DFT results

r²SCAN predicts that F at an interstitial site in HfC (Fm-3m) (most stable site, F takes a site of C and pushes that atom out, F next to 6 Hf and 1 C, host C displaced off the lattice sites) has a closest F-Hf contact of 2.25 Å, a closest F-C contact of 2.57 Å and an off-center displacement of F from the vacancy at the nearest ideal C site of 0.38 Å.